Computed values

formula & space group & case & theory & remark & result \\
\hline
YPd$_2$Au$_8$ & - & (100)-oriented film, roughly 7 angstroms thick, using the ordered phase's crystallographic axes, outermost gold atoms replaced by lithium & DFT-r2SCAN & doubtful & density of states within about 0.2 eV of the Fermi level 0.399 states/eV per atom \\
BaZnAl$_3$ & - & (100)-oriented film, ~13 Å thick & DFT-PBEsol & doubtful & density of states within about 0.2 eV of the Fermi level 0.464 states/eV per atom \\
rock-salt zirconium nitride (001) & - & slab thickness = 20.5 Å & DFT (LDA) & - & density of states within about 0.2 eV of the Fermi level 0.348 states/eV per atom \\
Ta4Mo3 & R-3m & (0001) surface, 19.6 Å film & WC & - & density of states within about 0.2 eV of the Fermi level 0.781 states/eV per atom \\
PtZnIn & - & (110)-oriented film, ~11 Å thick & HISS & doubtful & density of states within about 0.2 eV of the Fermi level 0.358 states/eV per atom \\
monoclinic Cu$_2$Ru$_3$O$_8$ (100) & C2/m & slab thickness = 14.1 Å & DFT-PBEsol & - & density of states within about 0.2 eV of the Fermi level 0.652 states/eV per atom; spin polarisation near the Fermi level -26.00 %; largest spin moment on one atom 0.773 μB \\
rhombohedral Mg$_4$Rh$_2$PtAu (10$\bar{1}$0) & R$\bar{3}$m & slab thickness = 5.1 Å & BEEF-vdW & - & density of states within about 0.2 eV of the Fermi level 0.521 states/eV per atom \\
orthorhombic Mo$_6$Ag (100) & Fmmm & slab thickness = 7.8 Å & DFT-HSE06 & - & density of states within about 0.2 eV of the Fermi level 0.707 states/eV per atom \\
tetragonal CaNi$_2$Ga$_2$ (100) & P4/nmm & slab thickness = 4.1 Å & mBEEF & doubtful & density of states within about 0.2 eV of the Fermi level 0.379 states/eV per atom \\
orthorhombic HfPTe & Immm & - & DFT-r2SCAN & - & density of states within about 0.2 eV of the Fermi level 0.090 states/eV per atom \\
cubic Nb$_4$SbSe$_8$ (001) & F$\bar{4}$3m & slab thickness = 10.6 Å & DFT-PBEsol & - & density of states within about 0.2 eV of the Fermi level 0.550 states/eV per atom \\
tetragonal Hf$_3$MnIr$_2$ & P4/mmm & - & DFT-HSE06 & - & density of states within about 0.2 eV of the Fermi level 0.377 states/eV per atom \\
tetragonal HfPdCuSi$_2$ (100) & I$\bar{4}$m2 & slab thickness = 5.6 Å & DFT-r2SCAN & - & density of states within about 0.2 eV of the Fermi level 0.694 states/eV per atom \\
WRu$_2$Si & - & (110)-oriented film, thickness ≈ 8 Å, indices referred to the ordered cell & DFT-HSE06 & - & density of states within about 0.2 eV of the Fermi level 0.420 states/eV per atom \\
triclinic Pt$_4$Cu$_5$Al (001) & P$\bar{1}$ & slab thickness = 11.5 Å & DFT-PBEsol & - & density of states within about 0.2 eV of the Fermi level 0.412 states/eV per atom \\
Ti2VMo2 & - & (0001) film, about 14 Å thick (on the ordered crystal's own axes), with Hf for the outermost Ti & DFT-r2SCAN & - & density of states within about 0.2 eV of the Fermi level 1.113 states/eV per atom \\
hexagonal iridium monoboride (IrB) & P$\bar{6}$m2 & (11$\bar{2}$0) slab, slab thickness = 10.6 Å & SOGGA & - & density of states within about 0.2 eV of the Fermi level 0.466 states/eV per atom \\
Sr3InAlSi2 & Imm2 & - & OFR2 & - & density of states within about 0.2 eV of the Fermi level 0.287 states/eV per atom \\
hexagonal WCoGe (10$\bar{1}$0) & P$\bar{6}$2m & slab thickness = 15.6 Å & DFT-HSE06 & - & density of states within about 0.2 eV of the Fermi level 0.299 states/eV per atom; spin polarisation near the Fermi level 13.90 %; largest spin moment on one atom 1.886 μB \\
tetragonal Ir$_2$Rh & I4/mmm & - & DFT (LDA) & - & density of states within about 0.2 eV of the Fermi level 0.956 states/eV per atom; mean Fermi velocity 6.442 10⁵ m/s \\
La3AuGa3Ge2 & P-62m & (10-10) surface, 12.6 Å film & DFT-PBEsol & - & density of states within about 0.2 eV of the Fermi level 0.464 states/eV per atom \\
tetragonal MoNiAu$_2$ (110) & P4mm & slab thickness = 5.8 Å & HSE12 & - & density of states within about 0.2 eV of the Fermi level 0.527 states/eV per atom \\
Ti2TaMo3 & P3m1 & (11-20) surface, 6.8 Å film & DFT-PBEsol & - & density of states within about 0.2 eV of the Fermi level 1.152 states/eV per atom \\
tetragonal FeCoNi$_3$ (100) & I4mm & slab thickness = 6.1 Å & DFT-PBEsol & - & density of states within about 0.2 eV of the Fermi level 1.240 states/eV per atom; spin polarisation near the Fermi level -72.28 %; largest spin moment on one atom 2.882 μB \\